DFT results

compound  space group  theory  result
hexagonal BaPd2Ge  P63/mmc  PET-OMat-S (machine-learned potential)  Voigt–Reuss–Hill shear modulus 16.08 GPa; Young's modulus E in the Hill approximation 43.96 GPa; elastic constant C11 101.8 GPa; elastic constant C12 63.55 GPa; elastic constant C13 28.29 GPa; elastic constant C33 73.36 GPa
cubic Mo3W  Fm-3m  DFT-r2SCAN  Voigt–Reuss–Hill shear modulus 135.6 GPa; Young's modulus E in the Hill approximation 350.8 GPa; ΔE_mix vs. Im-3m Mo and Im-3m W -3.724 meV atom⁻¹; polycrystalline Poisson's ratio ν (Hill average) 0.294; longitudinal wave velocity of the polycrystalline aggregate 6.104 km s⁻¹; aggregate shear-wave velocity VS 3.298 km s⁻¹